crystal; space group; case; functional; result
AlB2P2As; I-4m2; +1% uniaxial strain along [001]; WC; "strain energy 0.917 meV/atom; uniaxial stress (+ tensile, − compressive) 2.112 GPa"
zinc-blende CdTe; F-43m; +2.4% biaxial strain in the (001) plane; Stillinger-Weber (force field); "strain energy 5.538 meV/atom; average in-plane normal stress (+ tensile, − compressive) 1.049 GPa"